Simulation summary

Calculations on Sc9In3N2 (P-3m1) with PBEsol yield a DOS within ~0.4 eV of EF of 0.787 states/eV per atom.